Calculated properties

HSE06+D3(BJ) gives AlSbSiS (space group #156) a calculated band gap of 1.20 eV.
HSE06 gives AgSc2In (space group #123) a density of states within about 0.2 eV of the Fermi level of 0.516 states/eV per atom.